## a single Mo adatom on Cu(100) with Ge in a quarter of its top layer
r2SCAN+rVV10 results
remark: the adatom is metastable, as it's lower once it enters or rearranges the surface; the added element's arrangement is assumed
shortest distance to an Ge atom at the most stable adsorption site: 2.56 Å
adatom height at the lowest-energy site, relative to the outermost atom of the clean surface: 1.75 Å
Bader charge at the preferred adsorption site: 0.39 e
magnitude of the Hirshfeld atomic spin population N↑ − N↓ of the adatom at the minimum-energy site: 3.86 μ_B